Formula, Case, Functional, Remark, Isotropic ²⁹Si hyperfine coupling a [MHz], Axial ²⁹Si hyperfine coupling b (A∥ = a + 2b) [MHz]
Si, "Si(i)–Sb(Si) complex, charge 0, spin 1/2, about Cs symmetry, nucleus: Si with 3 Si at 2.30 to 2.34 Å and 1 Sb at 2.45 Å, part of the defect, 2.45 Å from the atom with the most spin", hybrid DFT (HSE06), the isotropic part lacks core polarization, 8.45, -1.07